{"compound": "Fe2ZnGa4Ge", "space_group": "#58", "system": "temperature: 600, bands: hse06, carriers: holes, doping: 19", "method": "perturbation theory (r2SCAN)", "AMSET input high-frequency relative permittivity": 23.1}
{"compound": "Ta4N5 (310)", "space_group": "#87", "method": "r²SCAN", "workfunction [eV]": 3.1}